Task: estimate the DFT-PBEsol result for Cu (No. 225) (sheared along [1-10] on (110), cell otherwise free to relax) (remark: not checked against measurements).
Answer: engineering shear strain at the peak stress 14 %

Task: estimate the r2SCAN with semicore states result for an In atom (bonded to 5 O at 2.13 to 2.20 Å) in amorphous indium gallium oxide with an atomic In:Ga ratio of 3:1 (defect-free, melt-quenched sample 1) (remark: such values missed their lab check, which had only other elements; a learned potential made the glass).
Answer: quadrupole coupling C_Q of ¹¹⁵In 186 MHz

Task: estimate the r2SCAN on r2SCAN+rVV10 geometries result for one triplet O2 molecule in hydrogenated amorphous silicon, with 10% H (modelled as H12Si108) (at one cell's lowest site, centred 2.67 Å from the nearest atom of the undisturbed glass, closest contact O to H 2.56 Å) (remark: not checked against measurements; a learned potential made the glass; the search can miss sites where the gas takes an electron or reacts; for the intact gas, which may also react with the glass).
Answer: solution energy (from the free gas, negative if bound) -0.11 eV

Task: estimate the r2SCAN ΔSCF on r2SCAN+rVV10 geometries result for a surface Si atom (bonded to 2 Si, and to 2 F of the adsorbate; level with the adsorbate-free surface's top heavy atom) beside reacted SF6 (split into F4S (with no bond to the surface) and 2 × F (on Si)) on H-terminated Si(100)-(2×1) (one H per dimer atom) (areal coverage of 0.85 per square nanometer) (remark: its lab check passed, but had no case like this; other products may be lower).
Answer: core-level Si 2p3/2 binding energy (from the vacuum level of the adsorbate-free surface, calibrated to one measured line) 106.23 eV, core-level Si 2p3/2 binding-energy shift (relative to the substrate's own line) 2.38 eV, initial-state part of the Si 2p3/2 shift (relative to the substrate's own line) 1.49 eV and final-state (screening) part of the Si 2p3/2 shift (relative to the substrate's own line) 0.89 eV

Q: What does r2SCAN on r2SCAN+rVV10 geometries give for reacted Br2 (split into Br (on Ge) and Br (on Si)) on Si0.5Ge0.5(100)-(2×1), with one H on each dimer atom (coverage 0.82 per nm²) (remark: one random arrangement of the alloy; other products may be lower)?
A: The shift of the vacuum level by the adsorbate (relative to the adsorbate-free surface) is 0.41 eV.

Q: What does DFT (LDA) give for AlN (wurtzite), Ca content 16.7% and Hf content 16.7% of cation sites ((0001) thin film under +1% biaxial strain, one quasirandom Al32Ca8Hf8N48 supercell) (remark: not checked against measurements)?
A: The lattice constant a is 3.310 Å and the lattice constant c is 5.023 Å.

Q: What does DFT (r2SCAN) give for O interstitial in amorphous Ga2O3 (at a site where it rests at charge 0 as a peroxide ion, with O bonded to Ga at 1.93 Å, Ga at 1.95 Å, and O bonded to Ga at 1.93 Å, Fermi level at the conduction band minimum, against ½O2) (remark: a learned potential made the glass; not checked against measurements, and a related check on crystals missed; one site in one model)?
A: The formation energy (charge 0) is 0.88 eV and the formation energy (charge -2) is -1.19 eV.

Q: What does PW6B95-D3(BJ)//ωB97X-D3(BJ) give for TaCl5 + Si2H6 → TaHCl4 + SiH3SiH2Cl (gas-phase ligand exchange) (remark: not checked against measurements)?
A: The reaction enthalpy at 298 K is 38.3 kJ/mol.

Task: estimate the rev-vdW-DF2//r2SCAN+rVV10 result for HfCl4 adsorbed on a full inhibitor layer of bis(dimethylamino)dimethylsilane (bound by SiMe2(NMe2)2 + H* → SiC4H12N* + C2H7N; 2.3 per nm²) on hydroxylated m-ZrO2(-111) slab carrying 4.5 bridging OH per nm² (1.33 nm² supercell) (remark: not checked against measurements; the reference layer relaxed to a lower form).
Answer: molecular adsorption energy (negative if bound) -0.31 eV

Q: What does HISS give for a substitutional fluorine impurity (F_O) in amorphous InGaZnO4 (remark: a learned potential made the glass; not checked against measurements)?
A: The standard deviation over sites of the reaction energy of filling the O vacancy (from ½F2, charge 0 when empty and +1 when filled, Fermi level at the conduction band minimum) is 0.45 eV and the standard deviation over sites of the reaction energy of filling the O vacancy (from ½F2, charge +2 when empty and +1 when filled, Fermi level at the conduction band minimum) is 0.51 eV.

Q: What does PW6B95-D3(BJ)//ωB97X-D3(BJ) give for the gas-phase protolysis Ru(EtCp)(dmpd) + CH3OH → Ru(CH3O)(dmpd) + EtCpH (EtCpH: 1-ethylcyclopentadiene, dmpd: 2,4-dimethylpentadienyl) (remark: the same calculation in ωB97M-V missed its lab check on activation energies; the saddle lies below the separated products)?
A: The activation enthalpy at 298 K (from separated reactants, singlet path) is 166.0 kJ/mol.

Task: estimate the B3LYP-D4/C-PCM result for the aqueous cleavage of the B-O bond of B(OH)2-OSi(OH)3 (a cluster model of borosilicate glass) by two HF (reactants plus 3 explicit H2O, preformed etchant complex conc. 1 M, associative mechanism) (remark: this method missed its lab check).
Answer: Gibbs energy rise at 25 °C (between the two points that set ωB97M-V's barrier) 40.1 kJ/mol

Q: What does RPBE + Boltzmann transport with electron-phonon scattering give for Li2AgSn (F-43m) (remark: the same calculation in r2SCAN missed its lab check on Hall coefficients for a constant mean free path)?
A: The ordinary weak-field Hall coefficient at 295 K (negative if electron-like) is 2.63 ×10⁻¹⁰ m³/C and the phonon-limited Hall mobility at 295 K is 24 cm²/(V s).

Q: What does HSE06-D3//r2SCAN+rVV10 give for HCl on an unpassivated rutile SnO2(110) surface (coverage 0.78 per nm², reacted: split into Cl (on Sn) and H (on O), 1 Cl-H bond opened) (remark: not checked against measurements; depends on the slab's thickness)?
A: The reactive adsorption energy from the gas (negative if exothermic) is -2.51 eV.

Task: estimate the r2SCAN + a Boltzmann size-effect model result for hexagonal close-packed Os ((10-11) single crystal, in-plane transport perpendicular to [-12-10], fully diffuse surface scattering (p = 0)) (remark: not checked against measurements).
Answer: square-wire resistivity at 295 K (5 nm wide) 15.7 μΩ cm, square-wire resistivity at 295 K (10 nm wide) 10.9 μΩ cm and square-wire resistivity at 295 K (20 nm wide) 8.50 μΩ cm

Task: estimate the HSE06 ΔSCF on r2SCAN+rVV10 geometries result for an N atom (bonded to 2 H and C, and to Al of the surface; donating an H bond to N) of intact adsorbed aniline on bare, unpassivated (10-10) AlN (areal coverage of 1.08 per square nanometer) (remark: its lab check passed, but had no case like this).
Answer: core-level N 1s binding energy (from the vacuum level of the adsorbate-free surface, calibrated to one measured line) 405.83 eV and core-level N 1s binding-energy shift (relative to the substrate's own line) 4.71 eV

Task: estimate the r2SCAN-D4//ωB97X-D3(BJ) result for the gas-phase dissociative electron attachment e⁻ + AlMe2(iPr) → AlMe2⁻ + iPr (remark: not checked against measurements).
Answer: thermochemical threshold energy at 0 K 2.01 eV

Q: What does rev-vdW-DF2 give for a single Cu atom adsorbed on monolayer 1T-SnS2 (without surface reaction) (remark: the same calculation in r2SCAN+rVV10 missed its lab check)?
A: The binding energy against the free atom (positive if bound) is 2.93 eV.

Task: estimate the DFT (r2SCAN) result for wurtzite ZnO with Li on 25% of the cation sites and B on 25% of the cation sites (stress-free, one quasi-random Zn24Li12B12O48 cell) (remark: not checked against measurements).
Answer: static permittivity perpendicular to c (at fixed strain) 8.41 and static permittivity along c (at fixed strain) 11.80

Task: estimate the transition-state theory on optB88-vdW//r2SCAN+rVV10 (no better than guessing on published processes) result for the initial uptake of bis(cyclopentadienyl)ruthenium with no inhibitor on model native CuO_x surface (Cu2O(100), 5.6 bridge-bonded OH per nm²) relative to an amorphous SiO2 surface (4.1 OH per nm²) (precursor gas at 10 Pa) (remark: r2SCAN+rVV10 missed its lab check on sticking probabilities; first steps on ideal surfaces, not a film's selectivity; one patch of a glass that a learned potential made; the slab has a lower form; this approach missed its lab check on selectivity; uptake on oxidised Cu is rough).
Answer: log10 of the uptake rate on oxidised Cu over that on SiO2 (150 °C) 2.9, log10 of the uptake rate on oxidised Cu over that on SiO2 (250 °C) 1.5 and log10 of the uptake rate on oxidised Cu over that on SiO2 (350 °C) 0.6

Q: What does RPBE on rescaled PBEsol geometries give for an unsupported (110) film with a thickness of 0.2 nm, made of AlCo (No. 221) (thickness of 1 atomic plane)?
A: The largest atomic magnetic moment is 1.24 μB, the lowest atomic magnetic moment (negative if opposed to the largest) is -0.04 μB and the net sum of the atomic magnetic moments (per 2-atom cell) is 1.20 μB.

Q: What does r2SCAN with HSE06 band edges give for a Sb_Ga center in ordered Ga0.125Al0.875N (No. 8) (ordered alloy)?
A: The highest stable charge is 2 e.

Q: What does transition-state theory on optB88-vdW//r2SCAN+rVV10 (no better than guessing on published processes) give for the initial uptake of tricarbonyl(trimethylenemethane)ruthenium after the inhibitor bis(dimethylamino)dimethylsilane (100 Pa; a layer with a one-molecule gap in each cell wherever it stays) on clean Ru(0001) compared with amorphous Al2O3 with an OH density of 7.2 nm⁻² (precursor gas at 10 Pa) (remark: r2SCAN+rVV10 missed its lab check on sticking probabilities; first steps on ideal surfaces, not a film's selectivity; one patch of a glass that a learned potential made; the limits are for a further step that takes 1 s or no time; the slab has a lower form; this approach missed its lab check on selectivity; uptake on Ru(0001) may be too high)?
A: The lower limit of log10 of the uptake rate on Ru(0001) over that on Al2O3 (150 °C) is 3.3 and the upper limit of log10 of the uptake rate on Ru(0001) over that on Al2O3 (150 °C) is 11.9.

Task: estimate the DFT-PBEsol result for Zr-doped monoclinic HfO2 (P21/c) with 25% of cation sites substituted (σ = 0, single SQS configuration, Hf24Zr8O64).
Answer: shortest edge of the pseudocubic cell 5.107 Å, middle edge of the pseudocubic cell 5.182 Å and longest edge of the pseudocubic cell 5.280 Å